First-principles data

BaSr₂Ti₃O₉ [P4/mmm, #123] (+3% biaxial strain in the (100) plane, other dimensions held) was studied in rigid-ion Morse (force field), where its strain energy E_s equals 23.05 meV/atom and its direction-averaged in-plane stress σ_ip (positive for tension) equals 9.196 GPa.

Within MACE-MPA-0 (machine-learned potential), NbW₂AgAl₅ [C2, #5] (-0.5% biaxial strain in the (100) plane) is found to have a strain energy E_s of -0.119 meV/atom and a direction-averaged in-plane stress σ_ip (positive for tension) of -0.111 GPa.

Within DFT (PBEsol), 87R-SiC (+0.8% biaxial strain in the (0001) plane) is found to have a strain energy E_s of 2.419 meV/atom and a direction-averaged in-plane stress σ_ip (positive for tension) of 4.617 GPa.

Within SG4, Zr₅Si₄ [R3̄m, #166] (+0.75% biaxial strain in the (0001) plane) (remark: doubtful) is found to have a strain energy E_s of 0.573 meV/atom.

Within r2SCAN meta-GGA, hexagonal WO₃ [P6/mmm, #191] (+3.38% shear strain between [1-100] and [0001]) is found to have a strain energy E_s of 3.410 meV/atom and a shearing stress of 2.152 GPa.

O3-NaCoO₂ (+1% uniaxial strain along [1-100]) was studied in WC, where its strain energy E_s equals 0.774 meV/atom and its stress along the uniaxial loading direction (positive for tension) equals 2.646 GPa.

Within r2SCAN meta-GGA, rock-salt CdO (+1% biaxial strain in the (110) plane) is found to have a strain energy E_s of 1.740 meV/atom, a direction-averaged in-plane stress σ_ip (positive for tension) of 2.128 GPa and an electronic DOS in a window of about ±0.2 eV centered on the Fermi energy of 0.047 states/eV per atom.

Ba2BiBr [R-3m] (-1% biaxial strain in the (0001) plane) was studied in DFT (PBEsol), where its strain energy E_s equals 0.994 meV/atom and its direction-averaged in-plane stress σ_ip (positive for tension) equals -0.367 GPa.

Within PET-OMAD-S (machine-learned potential), mu-Nb₇Ni₆ (-2% uniaxial strain along [1-100]) is found to have a strain energy E_s of 3.421 meV/atom and a stress along the uniaxial loading direction (positive for tension) of -3.882 GPa.

Within PET-OMat-S (machine-learned potential), Ti₃Ni₄Ge₄ [Immm, #71] (+0.5% biaxial strain in the (001) plane) is found to have a strain energy E_s of 0.579 meV/atom and a direction-averaged in-plane stress σ_ip (positive for tension) of 1.336 GPa.

Within DFT (PBEsol), CdHg₃S₄ [R3m, #160] (+2.4% uniaxial strain along [1-100], other dimensions held) is found to have a strain energy E_s of 3.721 meV/atom and a stress along the uniaxial loading direction (positive for tension) of 2.083 GPa.

Ti2Pt2InSb [I-42d] (+2.4% biaxial strain in the (001) plane) was studied in MACE-MPA-0 (machine-learned potential), where its strain energy E_s equals 11.71 meV/atom and its direction-averaged in-plane stress σ_ip (positive for tension) equals 3.817 GPa.